DFT results

Within Slack's formula on r2SCAN+rVV10's elastic constants, GeAs$_{2}$Se$_{4}$ (R$\bar{3}$m) is found to have a lattice thermal conductivity at 300 K by Slack's formula of 5.6 W/(m K).